DFT results

At the DFT (PBEsol) level, wurtzite AlN with Zn on 33.3% of the cation sites and V on 16.7% of the cation sites (stress-free, one quasi-random Al24Zn16V8N48 cell) (remark: the same calculation in HSE06 missed its lab check) shows a theoretical VBM–CBM gap (counting any defect levels) of 0.15 eV.
According to HSE06 on r2SCAN+rVV10 geometries, polar orthorhombic (Pca21) HfO2 with Ti on 6.25% of the cation sites ((111) film at +1% biaxial strain, one quasi-random Hf30Ti2O64 cell, lowest unconstrained path found for polarization reversal in 32 formula units) has a theoretical VBM–CBM gap (at the transition state) of 5.10 eV.
According to HSE06 on r2SCAN+rVV10 geometries, polar orthorhombic (Pca21) HfO2 with Se on 6.25% of the anion sites (no applied stress, Hf32O60Se4 supercell, polarity inversion in 32 f.u. via the lowest-energy unconstrained route found) has a theoretical VBM–CBM gap (at the transition state) of 3.42 eV.
At the HSE06 on r2SCAN+rVV10 geometries level, the antipolar Pbca phase of Hf0.5Zr0.5O2 with Bi substituted on 12.5% of the cation sites and 3.12% of the O sites vacant for charge compensation (zero pressure, one Hf14Zr14Bi4O62 SQS) (remark: not checked against measurements) shows a theoretical VBM–CBM gap (counting any defect levels) of 3.70 eV.
At the DFT (LDA) level, the polar o-phase of Hf0.5Zr0.5O2 (Pca2₁) (Hf16Zr16O64 SQS supercell, one configuration, matched to the polar phase's (001) plane at +1% biaxial strain, own lowest-energy orientation) (remark: not checked against measurements) shows a theoretical VBM–CBM gap of 4.02 eV.
At the HSE06 on r2SCAN+rVV10 geometries level, Sr-doped polar orthorhombic HfO2 (Pca2₁) with Sr on 6.25% of cation sites and charge-compensating vacancies on 3.12% of O sites (zero external stress, single Hf30Sr2O62 SQS cell, concerted ferroelectric switching by O migration across the cation layers via Pbcm) shows a theoretical VBM–CBM gap (at the transition state) of 5.01 eV.
At the HSE06 on r2SCAN+rVV10 geometries level, a 180° domain wall on the (010) plane of Pca2_1 Hf0.5Zr0.5O2 (with the tetragonal pattern kept and the polar layers in register, cations ordered in planes that alternate along c, at +1% biaxial strain across the polar axis) (remark: not checked against measurements) shows a theoretical VBM–CBM gap (of a single domain, on the supercell's k-mesh) of 5.61 eV, a theoretical VBM–CBM gap (with the walls, on the supercell's k-mesh) of 5.50 eV, a valence-band offset relative to a single domain of 0.12 eV and a CBO relative to a single domain of 0.02 eV.
At the hybrid DFT (HSE06) level, gadolinium and scandium co-doped monoclinic Hf0.5Zr0.5O2 (P21/c) on 6.25% and 6.25% of cation sites respectively, with 3.12% of O sites vacant for charge compensation (zero pressure, one Hf14Zr14Gd2Sc2O62 SQS) (remark: not checked against measurements; 4f levels left out) shows a theoretical VBM–CBM gap (counting any defect levels) of 5.30 eV.